{"formula": "intermetallic CoCu3Al6(11-20) surface", "sg": "No. 156", "case": "6.1 Å film", "xc": "HSE06", "calculated bandgap [eV]": 0.0}
{"formula": "TaWNb2Si4P4", "sg": "No. 107", "xc": "rVV10", "mean density of states in a window of roughly ±0.4 eV centred on EF [states/eV per atom]": 0.242}